Task: estimate the GGA-PBEsol result for La4As3N in Pm-3m (remark: doubtful: the cell and its end members may not have kept one structure).
Answer: mixing energy relative to LaN and LaAs in the Fm-3m structure 246.4 meV/atom